Relaxed structures from a DFT study of C on O's site next to Nb on Zr's site in ZrO2 (P21/c)

They can include metastable forms and reference structures, such as a clean host or a free molecule. Learned potentials proposed many of the starting structures, and made any amorphous part.

A periodic cell (CNbO95Zr47, charge +3), relaxed in HSE06:
144
Lattice="-4.2653 -10.3944 -5.2491 4.2653 -10.3944 5.2491 -11.1837 5.1972 5.2491" pbc="T T T"
Zr -3.324 -10.154 -3.673
O -4.922 -9.045 -2.764
O -4.461 -11.729 -2.51
O -4.48 -6.517 -2.502
O -7.744 -9.505 -1.87
O -2.569 -4.199 -1.877
O -2.621 -14.747 -1.804
O -2.598 -9.486 -1.832
Zr -6.043 -10.599 -1.545
Zr -6.068 -5.426 -1.531
Zr -3.807 -13.215 -1.083
Zr -8.953 -8.026 -1.109
Zr -3.811 -7.991 -1.09
O -2.057 -17.434 -0.874
O -7.238 -12.08 -0.811
O -2.097 -12.113 -0.806
O -12.42 -6.889 -0.772
O -7.261 -6.891 -0.786
O -2.107 -6.864 -0.77
O -0.169 -19.543 -0.137
O -5.382 -14.351 -0.112
O -0.213 -14.321 -0.125
O -10.529 -9.126 -0.119
O -5.367 -9.126 -0.135
O -0.237 -9.134 -0.105
O -10.545 -3.923 -0.115
O -5.39 -3.941 -0.128
O -0.241 -3.914 -0.11
O -4.916 -11.659 0.107
O -10.076 -6.46 0.118
O -4.924 -6.456 0.122
O -3.006 -3.412 0.675
O -3.074 -13.883 0.797
O -8.178 -8.716 0.753
O -3.032 -8.673 0.791
O -13.34 -3.467 0.803
O -8.192 -3.519 0.771
Zr -1.355 -17.964 1.108
Zr -6.474 -12.756 1.09
Zr -1.384 -12.783 1.081
Zr -11.621 -7.584 1.105
Zr -6.494 -7.569 1.099
Zr -1.346 -7.554 1.102
Zr -11.62 -2.371 1.124
Zr -6.497 -2.389 1.09
Zr -1.303 -2.44 1.173
Zr -4.272 -15.371 1.54
Zr 0.901 -15.374 1.523
Zr -9.386 -10.167 1.513
Zr -4.253 -10.161 1.508
Zr 0.822 -10.208 1.475
Zr -9.397 -4.979 1.53
Zr -4.243 -4.95 1.5
Zr 0.914 -5.005 1.541
Zr -4.246 0.199 1.507
O -2.501 -0.891 1.742
O -2.544 -16.486 1.802
O -7.701 -11.308 1.85
O -2.568 -11.265 1.81
O -12.848 -6.098 1.838
O -2.538 -6.058 1.819
O -7.726 -6.145 1.895
O -7.691 -0.919 1.852
O -0.687 -14.271 2.493
O -5.839 -14.249 2.512
O -10.971 -9.085 2.508
O -0.521 -9.051 2.54
O -5.817 -9.042 2.507
O -10.967 -3.87 2.518
O -5.814 -3.859 2.49
O -0.665 -3.847 2.519
O -5.823 1.32 2.508
O -5.374 -16.926 2.741
O -10.503 -11.753 2.729
O -5.358 -11.713 2.738
O -0.321 -11.745 2.682
O -10.519 -6.544 2.746
O -5.352 -6.501 2.747
O -5.345 -1.332 2.723
O -0.236 -6.517 2.76
O -10.513 -1.341 2.761
O -3.46 -4.246 3.349
O -8.685 -14.697 3.408
O -3.499 -14.694 3.396
O -3.477 -9.461 3.398
O -8.6 -9.437 3.377
O -8.631 -4.274 3.408
O -8.619 0.87 3.429
O 1.706 -10.049 3.646
Zr -6.935 -15.808 3.736
C 1.987 -11.48 3.661
Zr -12.077 -10.622 3.711
Zr -6.912 -10.591 3.702
Zr -1.825 -10.621 3.721
Zr -12.079 -5.423 3.716
Zr -6.937 -5.404 3.733
Zr -1.806 -5.407 3.723
Zr -12.093 -0.209 3.724
Zr -6.907 -0.235 3.728
Zr -4.707 -13.215 4.147
Zr 0.36 -13.22 4.071
Zr -4.682 -7.992 4.14
Zr -4.68 -2.798 4.125
Zr -9.769 -13.139 4.159
Zr -9.836 -8.022 4.151
Zr 0.403 -7.956 4.226
Zr -9.846 -2.823 4.157
Zr -9.79 2.318 4.169
O -8.125 -12.053 4.484
O -3 -12.091 4.458
O -2.991 -6.874 4.476
O -8.145 -1.722 4.484
O -8.215 -6.768 4.634
O -6.277 -9.101 5.137
O -1.132 -9.141 5.135
O -6.237 -3.925 5.116
O -0.653 -11.671 5.335
O -11.041 3.924 5.327
O -10.972 -11.66 5.362
O -5.797 -11.645 5.371
O -10.961 -6.453 5.368
O -5.813 -6.47 5.386
O -0.63 -6.504 5.357
O -10.947 -1.269 5.383
O -5.799 -1.264 5.353
O -9.038 -8.744 5.993
O -3.938 -8.697 6.04
O 1.201 -8.67 6.04
O -3.903 -3.498 6.005
O -9.063 -3.601 6.113
O -9.09 1.701 6.055
Zr -7.342 -7.664 6.324
Zr -7.372 -2.38 6.328
Zr -2.236 -7.601 6.366
Zr -5.073 -4.961 6.723
Zr -5.109 -10.199 6.778
O -8.584 -11.293 7.111
O -3.425 -6.095 7.09
O -8.57 -0.903 7.074
O -8.753 -6.377 7.512
O -6.761 -3.909 7.716
O -6.668 -9.063 7.766
O -6.212 -6.513 8.015
Nb -7.425 -5.332 9.023

A periodic cell (CNbO95Zr47, charge -1), relaxed in HSE06:
144
Lattice="-4.2653 -10.3944 -5.2491 4.2653 -10.3944 5.2491 -11.1837 5.1972 5.2491" pbc="T T T"
Zr -3.36 -10.175 -3.717
O -4.939 -9.06 -2.743
O -4.486 -11.729 -2.5
O -4.476 -6.531 -2.503
O -2.602 -14.688 -1.838
O -7.763 -9.528 -1.837
O -2.604 -9.482 -1.834
O -2.609 -4.298 -1.828
Zr -6.062 -10.608 -1.526
Zr -6.051 -5.421 -1.53
Zr -3.807 -13.208 -1.1
Zr -8.986 -7.981 -1.09
Zr -3.813 -8.013 -1.094
O -2.099 -17.295 -0.796
O -7.249 -12.108 -0.787
O -2.108 -12.085 -0.773
O -12.431 -6.873 -0.784
O -7.204 -6.938 -0.822
O -2.104 -6.894 -0.786
O -0.232 -19.521 -0.121
O -5.376 -14.328 -0.126
O -0.23 -14.321 -0.118
O -10.529 -9.159 -0.116
O -5.373 -9.13 -0.117
O -0.224 -9.12 -0.137
O -5.384 -3.937 -0.118
O -0.242 -3.926 -0.125
O -10.559 -3.82 -0.131
O -4.923 -11.658 0.127
O -4.912 -6.459 0.128
C -9.978 -6.364 0.167
O -3.046 -13.888 0.781
O -8.17 -8.716 0.787
O -3.039 -8.697 0.789
O -8.218 -3.568 0.773
O -13.355 -3.485 0.798
O -3.054 -3.496 0.794
Zr -1.34 -17.971 1.097
Zr -6.49 -12.772 1.101
Zr -1.345 -12.772 1.106
Zr -6.51 -7.567 1.092
Zr -1.332 -7.57 1.093
Zr -11.593 -7.529 1.095
Zr -11.631 -2.379 1.097
Zr -6.512 -2.397 1.104
Zr -1.34 -2.38 1.098
Nb -9.449 -5.03 1.436
Zr -4.248 -15.376 1.516
Zr 0.903 -15.37 1.529
Zr -9.399 -10.166 1.524
Zr -4.252 -10.169 1.528
Zr 0.9 -10.172 1.528
Zr -4.255 -4.98 1.528
Zr 0.913 -4.964 1.513
Zr -4.252 0.221 1.537
O -2.532 -16.479 1.819
O -7.696 -11.3 1.842
O -2.547 -6.097 1.835
O -7.721 -6.049 1.815
O -7.71 -0.925 1.842
O -2.546 -0.901 1.829
O -2.552 -11.298 1.851
O -12.868 -6.107 1.868
O -5.806 -14.256 2.5
O -0.667 -14.254 2.506
O -5.818 -9.054 2.502
O -0.673 -9.063 2.498
O -10.953 -9.048 2.516
O -10.956 -3.914 2.451
O -5.825 -3.863 2.507
O -0.669 -3.864 2.5
O -5.835 1.332 2.501
O -5.348 -16.931 2.691
O -10.512 -11.726 2.749
O -5.364 -11.726 2.747
O -5.389 -6.528 2.741
O -0.214 -6.536 2.739
O -10.519 -1.358 2.743
O -5.371 -1.343 2.749
O -0.22 -11.726 2.759
O -10.499 -6.498 2.787
O -8.648 -14.683 3.424
O -3.473 -14.685 3.391
O -8.631 -9.488 3.412
O -3.493 -9.494 3.416
O 1.656 -9.502 3.419
O -8.65 -4.314 3.442
O -3.493 -4.305 3.413
O -8.633 0.894 3.405
Zr -12.079 -10.607 3.722
Zr -6.933 -10.611 3.726
Zr -1.791 -10.617 3.734
Zr -12.084 -5.416 3.725
Zr -6.959 -5.401 3.721
Zr -1.78 -5.418 3.716
Zr -12.081 -0.219 3.723
Zr -6.927 -0.223 3.73
Zr -6.893 -15.807 3.756
Zr -4.695 -13.222 4.141
Zr -4.703 -8.006 4.148
Zr 0.457 -8.015 4.147
Zr -9.823 -2.838 4.133
Zr -9.836 -13.214 4.153
Zr 0.452 -13.213 4.158
Zr -9.84 -8.011 4.152
Zr -4.695 -2.823 4.157
Zr -9.823 2.379 4.162
O -8.147 -12.072 4.472
O -2.998 -12.1 4.479
O 2.157 -12.094 4.461
O -8.128 -6.907 4.459
O -2.992 -6.893 4.457
O -8.132 -1.704 4.466
O -6.268 -9.116 5.125
O -1.111 -9.133 5.124
O -6.263 -3.933 5.133
O -0.654 -6.461 5.348
O -10.961 -11.65 5.374
O -0.673 -11.668 5.383
O -5.8 -11.631 5.368
O -10.962 -6.459 5.388
O -5.803 -6.461 5.377
O -10.954 -1.254 5.366
O -5.798 -1.277 5.377
O -10.964 3.938 5.374
O -9.083 -8.687 6.042
O -3.931 -8.702 6.028
O 1.213 -8.688 6.04
O -3.926 -3.505 6.039
O -9.08 1.685 6.017
O -9.089 -3.487 6.051
Zr -2.228 -7.57 6.346
Zr -7.37 -7.574 6.351
Zr -7.373 -2.38 6.355
Zr -5.132 -10.17 6.771
Zr -5.123 -4.984 6.793
O -8.579 -11.28 7.09
O -8.581 -6.092 7.084
O -3.435 -6.112 7.095
O -8.571 -0.894 7.087
O -6.701 -9.067 7.749
O -6.712 -3.864 7.755
O -6.258 -6.533 7.997
Zr -7.816 -5.418 8.976

A periodic cell (CNbO95Zr47, charge -2, net moment 1 μB), relaxed in HSE06:
144
Lattice="-4.2653 -10.3944 -5.2491 4.2653 -10.3944 5.2491 -11.1837 5.1972 5.2491" pbc="T T T"
Zr -3.356 -10.176 -3.715
O -4.942 -9.057 -2.748
O -4.489 -11.73 -2.5
O -4.471 -6.532 -2.503
O -2.603 -14.693 -1.839
O -7.761 -9.538 -1.847
O -2.622 -9.496 -1.821
O -2.611 -4.301 -1.826
Zr -6.073 -10.604 -1.527
Zr -6.051 -5.426 -1.527
Zr -3.806 -13.206 -1.101
Zr -3.815 -8.016 -1.093
Zr -9.007 -7.946 -1.07
O -2.095 -17.298 -0.804
O -7.247 -12.112 -0.786
O -2.109 -12.089 -0.775
O -7.189 -6.944 -0.824
O -2.098 -6.901 -0.789
O -12.477 -6.85 -0.78
O -0.232 -19.521 -0.125
O -5.374 -14.332 -0.129
O -0.232 -14.321 -0.122
O -10.538 -9.177 -0.111
O -5.358 -9.143 -0.12
O -0.23 -9.125 -0.111
O -5.379 -3.941 -0.122
O -0.252 -3.929 -0.123
O -10.587 -3.822 -0.141
O -4.921 -11.667 0.133
O -4.902 -6.462 0.13
C -9.987 -6.407 0.121
O -3.045 -13.885 0.781
O -8.144 -8.76 0.772
O -3.041 -8.689 0.799
O -13.361 -3.476 0.807
O -8.212 -3.511 0.768
O -3.056 -3.494 0.793
Zr -1.338 -17.972 1.094
Zr -6.487 -12.777 1.105
Zr -1.345 -12.771 1.103
Zr -6.514 -7.566 1.096
Zr -1.332 -7.572 1.093
Zr -11.571 -7.511 1.069
Zr -11.62 -2.384 1.103
Zr -6.528 -2.398 1.094
Zr -1.343 -2.38 1.099
Zr -4.248 -15.379 1.514
Zr 0.903 -15.371 1.528
Zr -9.394 -10.167 1.518
Zr -4.253 -10.172 1.528
Zr 0.897 -10.173 1.528
Nb -9.464 -5.019 1.491
Zr -4.259 -4.98 1.527
Zr 0.917 -4.962 1.509
Zr -4.255 0.225 1.547
O -2.524 -16.476 1.812
O -2.544 -11.288 1.843
O -7.683 -6.093 1.837
O -2.539 -6.088 1.827
O -7.698 -0.898 1.831
O -2.547 -0.903 1.823
O -7.699 -11.32 1.853
O -12.866 -6.093 1.866
O -5.798 -14.256 2.496
O -0.664 -14.251 2.503
O -10.946 -9.056 2.514
O -5.813 -9.056 2.506
O -0.673 -9.06 2.507
O -11.01 -3.854 2.527
O -5.824 -3.864 2.507
O -0.667 -3.864 2.5
O -5.846 1.335 2.502
O -5.335 -16.926 2.655
O -10.513 -11.733 2.747
O -5.361 -11.725 2.75
O -0.212 -6.539 2.732
O -10.505 -1.332 2.742
O -0.218 -11.725 2.757
O -10.514 -6.511 2.8
O -5.353 -6.527 2.751
O -5.369 -1.342 2.751
O -8.662 -14.683 3.423
O -3.47 -14.694 3.39
O -8.624 -9.484 3.408
O -3.489 -9.496 3.418
O 1.656 -9.502 3.417
O -8.669 -4.335 3.43
O -3.487 -4.302 3.41
O -8.635 0.896 3.407
Zr -12.073 -10.607 3.714
Zr -6.932 -10.616 3.728
Zr -1.785 -10.615 3.735
Zr -12.081 -5.411 3.721
Zr -6.955 -5.419 3.709
Zr -1.776 -5.417 3.71
Zr -12.081 -0.218 3.721
Zr -6.924 -0.22 3.727
Zr -6.877 -15.82 3.768
Zr -9.845 -8.014 4.145
Zr -4.698 -8.009 4.149
Zr 0.458 -8.013 4.147
Zr -9.838 -2.835 4.132
Zr -9.831 -13.217 4.152
Zr -4.693 -13.232 4.156
Zr 0.449 -13.211 4.158
Zr -4.698 -2.826 4.155
Zr -9.826 2.38 4.167
O -8.127 -1.716 4.45
O -8.153 -12.065 4.478
O -2.989 -12.097 4.457
O 2.156 -12.097 4.456
O -8.136 -6.904 4.47
O -2.985 -6.894 4.452
O -6.269 -9.117 5.127
O -1.111 -9.13 5.127
O -6.263 -3.938 5.128
O -0.646 -6.46 5.333
O -0.668 -11.664 5.377
O -10.963 -11.646 5.373
O -5.8 -11.629 5.369
O -10.963 -6.46 5.391
O -5.805 -6.465 5.374
O -10.949 -1.258 5.36
O -5.794 -1.287 5.376
O -10.974 3.939 5.377
O -9.085 -8.692 6.043
O -3.933 -8.694 6.029
O 1.215 -8.686 6.036
O -9.088 -3.492 6.042
O -3.923 -3.513 6.036
O -9.087 1.68 6.014
Zr -2.223 -7.569 6.343
Zr -7.371 -2.386 6.347
Zr -7.374 -7.573 6.35
Zr -5.133 -10.167 6.773
Zr -5.12 -4.986 6.797
O -8.577 -11.279 7.091
O -8.588 -6.095 7.086
O -3.44 -6.122 7.094
O -8.57 -0.897 7.079
O -6.707 -9.062 7.749
O -6.722 -3.867 7.748
O -6.267 -6.532 7.994
Zr -7.816 -5.417 8.974

A periodic cell (CNbO95Zr47, charge +3), relaxed in DD-r2SCAN (20.6% exact exchange):
144
Lattice="-4.2734 -10.3983 -5.2344 4.2734 -10.3983 5.2344 -11.1317 5.1992 5.2344" pbc="T T T"
Zr -3.332 -10.164 -3.662
O -4.928 -9.048 -2.749
O -4.453 -11.737 -2.51
O -4.47 -6.523 -2.5
O -2.581 -4.214 -1.857
O -2.642 -14.781 -1.775
O -7.747 -9.533 -1.847
O -2.617 -9.516 -1.804
Zr -6.032 -10.6 -1.54
Zr -6.059 -5.425 -1.528
Zr -3.803 -13.217 -1.081
Zr -8.936 -8.026 -1.107
Zr -3.807 -7.99 -1.087
O -2.035 -17.47 -0.894
O -7.204 -12.11 -0.829
O -2.077 -12.146 -0.827
O -12.371 -6.918 -0.791
O -7.227 -6.919 -0.807
O -2.089 -6.891 -0.787
O -0.179 -19.554 -0.126
O -5.377 -14.361 -0.107
O -0.224 -14.33 -0.119
O -10.51 -9.134 -0.113
O -5.362 -9.133 -0.129
O -0.244 -9.14 -0.099
O -10.525 -3.929 -0.109
O -5.384 -3.946 -0.122
O -0.252 -3.917 -0.107
O -4.895 -11.662 0.099
O -10.041 -6.463 0.111
O -4.905 -6.457 0.116
O -3.01 -3.401 0.69
O -3.085 -13.862 0.817
O -8.17 -8.699 0.767
O -3.042 -8.651 0.811
O -8.184 -3.502 0.784
O -13.318 -3.447 0.821
Zr -1.345 -17.978 1.104
Zr -6.451 -12.768 1.087
Zr -1.378 -12.795 1.078
Zr -11.585 -7.594 1.102
Zr -6.472 -7.58 1.094
Zr -1.338 -7.565 1.099
Zr -11.583 -2.378 1.121
Zr -6.477 -2.397 1.088
Zr -1.296 -2.445 1.17
Zr -4.257 -15.386 1.532
Zr 0.901 -15.385 1.518
Zr -9.357 -10.177 1.508
Zr -4.239 -10.172 1.503
Zr 0.821 -10.22 1.473
Zr -9.369 -4.988 1.525
Zr -4.226 -4.961 1.497
Zr 0.914 -5.013 1.536
Zr -4.23 0.192 1.502
O -2.474 -0.873 1.719
O -2.512 -16.469 1.773
O -7.656 -11.29 1.824
O -2.533 -11.241 1.779
O -12.787 -6.077 1.812
O -2.506 -6.04 1.795
O -7.649 -0.898 1.827
O -7.685 -6.131 1.872
O -5.822 -14.254 2.51
O -0.685 -14.278 2.491
O -10.94 -9.088 2.507
O -0.523 -9.062 2.536
O -5.8 -9.044 2.504
O -10.937 -3.87 2.517
O -5.797 -3.86 2.488
O -0.661 -3.85 2.518
O -5.805 1.32 2.505
O -5.343 -16.936 2.726
O -10.456 -11.76 2.716
O -0.306 -11.756 2.672
O -5.325 -11.721 2.723
O -10.473 -6.549 2.733
O -5.321 -6.507 2.734
O -0.216 -6.53 2.745
O -10.467 -1.344 2.747
O -5.316 -1.336 2.711
O -8.669 -14.732 3.422
O -3.495 -14.727 3.405
O -8.578 -9.46 3.384
O -3.477 -9.494 3.411
O -8.608 -4.294 3.411
O -3.456 -4.276 3.363
O -8.603 0.845 3.44
Zr -6.902 -15.811 3.725
C 1.993 -11.484 3.664
Zr -12.03 -10.624 3.702
Zr -6.877 -10.592 3.692
Zr -1.805 -10.621 3.71
O 1.701 -10.052 3.655
Zr -12.032 -5.422 3.706
Zr -6.902 -5.401 3.72
Zr -1.783 -5.409 3.714
Zr -12.045 -0.206 3.713
Zr -6.875 -0.232 3.718
Zr -4.68 -13.218 4.133
Zr 0.367 -13.223 4.064
Zr -9.73 -13.141 4.147
Zr -9.797 -8.021 4.14
Zr -4.656 -7.992 4.129
Zr -9.805 -2.821 4.144
Zr -4.653 -2.796 4.115
Zr 0.427 -7.966 4.206
Zr -9.75 2.323 4.155
O -8.069 -12.083 4.45
O -2.958 -12.124 4.422
O -2.949 -6.904 4.442
O -8.092 -1.744 4.456
O -8.169 -6.779 4.612
O -6.248 -9.108 5.127
O -1.113 -9.149 5.123
O -6.209 -3.93 5.108
O -10.914 -11.664 5.341
O -0.63 -11.676 5.318
O -5.755 -11.649 5.349
O -10.907 -6.456 5.349
O -0.601 -6.507 5.335
O -5.757 -1.264 5.333
O -10.979 3.926 5.308
O -5.772 -6.472 5.366
O -10.89 -1.268 5.362
O -9.006 -8.728 5.992
O -3.922 -8.679 6.044
O 1.206 -8.654 6.042
O -3.89 -3.475 6.012
O -9.025 -3.592 6.111
O -9.063 1.725 6.059
Zr -7.301 -7.667 6.312
Zr -2.203 -7.611 6.347
Zr -7.327 -2.386 6.311
Zr -5.035 -4.97 6.704
Zr -5.073 -10.208 6.758
O -3.371 -6.075 7.048
O -8.505 -0.882 7.035
O -8.518 -11.276 7.072
O -8.7 -6.371 7.494
O -6.629 -9.064 7.749
O -6.719 -3.909 7.702
O -6.165 -6.516 7.987
Nb -7.372 -5.331 9.004

A periodic cell (CNbO95Zr47, charge -1), relaxed in DD-r2SCAN (20.6% exact exchange):
144
Lattice="-4.2734 -10.3983 -5.2344 4.2734 -10.3983 5.2344 -11.1317 5.1992 5.2344" pbc="T T T"
Zr -3.367 -10.185 -3.707
O -4.943 -9.061 -2.73
O -4.476 -11.735 -2.5
O -4.465 -6.536 -2.503
O -2.618 -14.717 -1.814
O -7.766 -9.557 -1.812
O -2.621 -9.51 -1.809
O -2.626 -4.325 -1.802
Zr -6.049 -10.607 -1.522
Zr -6.038 -5.418 -1.527
Zr -3.801 -13.208 -1.099
Zr -8.962 -7.98 -1.091
Zr -3.807 -8.011 -1.092
O -2.078 -17.326 -0.815
O -7.213 -12.137 -0.808
O -2.087 -12.113 -0.791
O -7.17 -6.962 -0.84
O -12.382 -6.898 -0.805
O -2.083 -6.921 -0.805
O -0.239 -19.531 -0.114
O -5.367 -14.336 -0.122
O -0.237 -14.329 -0.112
O -10.505 -9.164 -0.111
O -5.365 -9.135 -0.11
O -0.231 -9.127 -0.131
O -5.375 -3.942 -0.113
O -0.249 -3.931 -0.119
O -10.535 -3.823 -0.127
O -4.9 -11.66 0.119
O -4.891 -6.46 0.121
C -9.944 -6.363 0.162
O -3.051 -13.87 0.797
O -8.156 -8.701 0.801
O -3.044 -8.676 0.807
O -8.204 -3.551 0.788
O -13.329 -3.465 0.816
O -3.059 -3.473 0.812
Zr -1.33 -17.984 1.093
Zr -6.466 -12.783 1.096
Zr -1.334 -12.782 1.102
Zr -6.485 -7.576 1.089
Zr -1.322 -7.579 1.089
Zr -11.555 -7.538 1.092
Zr -11.592 -2.386 1.094
Zr -6.488 -2.403 1.1
Zr -1.331 -2.386 1.095
Nb -9.415 -5.04 1.433
Zr -4.23 -15.387 1.509
Zr 0.905 -15.382 1.524
Zr -9.367 -10.176 1.518
Zr -4.235 -10.178 1.523
Zr 0.903 -10.181 1.523
Zr -4.238 -4.987 1.523
Zr 0.915 -4.972 1.507
Zr -4.235 0.214 1.531
O -2.5 -16.462 1.792
O -7.65 -11.283 1.817
O -2.52 -11.279 1.825
O -12.812 -6.091 1.845
O -2.514 -6.075 1.807
O -7.678 -6.034 1.796
O -7.664 -0.903 1.817
O -2.513 -0.875 1.802
O -5.786 -14.26 2.496
O -0.662 -14.257 2.505
O -5.799 -9.056 2.5
O -0.668 -9.064 2.497
O -10.918 -9.049 2.513
O -10.921 -3.914 2.451
O -5.806 -3.864 2.506
O -0.664 -3.863 2.498
O -5.815 1.334 2.499
O -5.315 -16.94 2.677
O -10.463 -11.733 2.734
O -5.331 -11.733 2.732
O -0.201 -11.733 2.744
O -5.355 -6.532 2.726
O -0.194 -6.541 2.723
O -10.471 -1.36 2.728
O -5.338 -1.346 2.734
O -10.452 -6.503 2.774
O -8.627 -14.712 3.433
O -3.463 -14.711 3.396
O -8.61 -9.515 3.422
O -3.486 -9.521 3.426
O 1.647 -9.531 3.43
O -3.486 -4.331 3.423
O -8.612 0.87 3.415
O -8.629 -4.341 3.456
Zr -6.858 -15.807 3.743
Zr -12.028 -10.606 3.711
Zr -6.897 -10.61 3.715
Zr -1.769 -10.616 3.723
Zr -12.033 -5.413 3.715
Zr -6.923 -5.4 3.712
Zr -1.758 -5.415 3.704
Zr -12.03 -0.214 3.712
Zr -6.892 -0.218 3.719
Zr -9.794 -13.214 4.141
Zr -4.667 -13.222 4.129
Zr 0.466 -13.213 4.145
Zr -9.797 -8.009 4.14
Zr -4.674 -8.004 4.135
Zr 0.471 -8.013 4.134
Zr -9.781 -2.834 4.121
Zr -4.666 -2.819 4.144
Zr -9.781 2.385 4.149
O -8.091 -12.098 4.44
O -2.955 -12.126 4.447
O 2.186 -12.124 4.426
O -8.07 -6.934 4.427
O -2.948 -6.921 4.422
O -8.075 -1.729 4.433
O -6.237 -9.123 5.117
O -1.095 -9.138 5.115
O -6.232 -3.937 5.125
O -5.754 -11.635 5.346
O -0.624 -6.462 5.325
O -10.893 -1.254 5.343
O -10.901 -11.653 5.352
O -0.642 -11.671 5.361
O -10.902 -6.46 5.366
O -5.758 -6.461 5.355
O -5.753 -1.276 5.354
O -10.905 3.94 5.352
O -9.051 -8.667 6.046
O -3.913 -8.683 6.031
O 1.216 -8.666 6.044
O -3.908 -3.483 6.041
O -9.047 1.709 6.018
O -9.058 -3.463 6.055
Zr -7.324 -7.583 6.333
Zr -2.194 -7.579 6.326
Zr -7.326 -2.386 6.337
Zr -5.093 -10.18 6.752
Zr -5.083 -4.99 6.772
O -8.51 -11.26 7.049
O -8.512 -6.07 7.043
O -8.501 -0.87 7.046
O -3.381 -6.09 7.052
O -6.659 -9.069 7.733
O -6.67 -3.863 7.739
O -6.201 -6.538 7.968
Zr -7.757 -5.415 8.95

A periodic cell (CNbO95Zr47, charge -2, net moment 1 μB), relaxed in DD-r2SCAN (20.6% exact exchange):
144
Lattice="-4.2734 -10.3983 -5.2344 4.2734 -10.3983 5.2344 -11.1317 5.1992 5.2344" pbc="T T T"
Zr -3.364 -10.185 -3.704
O -4.947 -9.058 -2.733
O -4.479 -11.736 -2.498
O -4.461 -6.537 -2.501
O -2.619 -14.721 -1.814
O -7.765 -9.566 -1.819
O -2.638 -9.523 -1.796
O -2.629 -4.328 -1.798
Zr -6.059 -10.602 -1.522
Zr -6.038 -5.421 -1.523
Zr -3.8 -13.205 -1.098
Zr -3.809 -8.014 -1.09
Zr -8.981 -7.945 -1.07
O -2.075 -17.328 -0.822
O -7.212 -12.141 -0.805
O -2.089 -12.116 -0.791
O -7.155 -6.967 -0.841
O -12.428 -6.877 -0.801
O -2.077 -6.928 -0.807
O -0.24 -19.53 -0.117
O -5.365 -14.338 -0.124
O -0.239 -14.329 -0.114
O -10.514 -9.18 -0.106
O -5.35 -9.148 -0.113
O -0.237 -9.131 -0.105
O -5.371 -3.944 -0.115
O -0.26 -3.934 -0.116
O -10.568 -3.818 -0.145
O -4.9 -11.668 0.125
O -4.88 -6.461 0.123
C -9.961 -6.402 0.117
O -3.05 -13.866 0.797
O -8.131 -8.742 0.789
O -3.046 -8.668 0.818
O -13.337 -3.456 0.825
O -8.199 -3.49 0.785
O -3.061 -3.469 0.814
Zr -1.329 -17.983 1.092
Zr -6.463 -12.787 1.102
Zr -1.335 -12.78 1.101
Zr -6.486 -7.575 1.094
Zr -1.323 -7.58 1.091
Zr -11.536 -7.521 1.069
Zr -11.582 -2.39 1.1
Zr -6.504 -2.404 1.092
Zr -1.334 -2.385 1.096
Zr -4.23 -15.388 1.508
Zr 0.905 -15.383 1.525
Zr -9.364 -10.176 1.513
Zr -4.236 -10.182 1.525
Zr 0.899 -10.181 1.524
Nb -9.428 -5.034 1.49
Zr -4.241 -4.987 1.524
Zr 0.918 -4.969 1.504
Zr -4.239 0.219 1.542
O -2.491 -16.457 1.787
O -7.653 -11.302 1.828
O -2.512 -11.269 1.818
O -12.811 -6.077 1.845
O -7.633 -6.077 1.82
O -2.505 -6.064 1.8
O -7.651 -0.874 1.805
O -2.514 -0.875 1.796
O -5.777 -14.26 2.491
O -0.66 -14.255 2.503
O -10.913 -9.059 2.512
O -5.794 -9.058 2.505
O -0.668 -9.061 2.506
O -10.973 -3.852 2.523
O -5.804 -3.864 2.507
O -0.662 -3.862 2.499
O -5.826 1.339 2.501
O -5.302 -16.935 2.643
O -10.465 -11.74 2.733
O -5.328 -11.731 2.736
O -0.199 -11.731 2.745
O -5.317 -6.532 2.738
O -0.192 -6.542 2.718
O -10.457 -1.334 2.728
O -5.336 -1.344 2.738
O -10.472 -6.521 2.791
O -8.642 -14.711 3.432
O -3.461 -14.719 3.397
O -8.603 -9.509 3.418
O -3.483 -9.523 3.43
O 1.646 -9.53 3.43
O -8.645 -4.36 3.446
O -3.48 -4.327 3.422
O -8.615 0.872 3.417
Zr -12.023 -10.605 3.704
Zr -6.896 -10.615 3.718
Zr -1.764 -10.614 3.726
Zr -12.031 -5.408 3.713
Zr -6.918 -5.417 3.702
Zr -1.755 -5.414 3.7
Zr -12.031 -0.214 3.711
Zr -6.889 -0.214 3.717
Zr -6.844 -15.818 3.754
Zr -9.79 -13.216 4.142
Zr -4.666 -13.232 4.145
Zr 0.463 -13.21 4.147
Zr -9.803 -8.013 4.136
Zr -4.669 -8.007 4.138
Zr 0.472 -8.01 4.135
Zr -9.795 -2.831 4.12
Zr -4.669 -2.821 4.143
Zr -9.786 2.386 4.154
O -8.101 -12.087 4.447
O -2.946 -12.123 4.426
O 2.185 -12.126 4.423
O -8.079 -6.93 4.44
O -2.94 -6.922 4.417
O -8.07 -1.74 4.418
O -6.238 -9.122 5.119
O -1.095 -9.135 5.119
O -6.232 -3.941 5.122
O -5.756 -11.631 5.348
O -0.616 -6.459 5.312
O -10.889 -1.257 5.339
O -0.636 -11.666 5.357
O -10.905 -11.648 5.352
O -10.904 -6.46 5.372
O -5.761 -6.464 5.353
O -5.75 -1.284 5.355
O -10.915 3.942 5.356
O -9.053 -8.671 6.049
O -3.915 -8.673 6.033
O 1.217 -8.664 6.041
O -9.057 -3.468 6.048
O -3.905 -3.49 6.038
O -9.055 1.704 6.017
Zr -7.327 -7.581 6.334
Zr -2.19 -7.576 6.325
Zr -7.325 -2.392 6.33
Zr -5.093 -10.175 6.754
Zr -5.082 -4.992 6.777
O -8.519 -6.072 7.046
O -8.501 -0.874 7.039
O -8.509 -11.26 7.052
O -3.386 -6.098 7.05
O -6.665 -9.064 7.735
O -6.681 -3.865 7.734
O -6.211 -6.536 7.966
Zr -7.758 -5.414 8.95
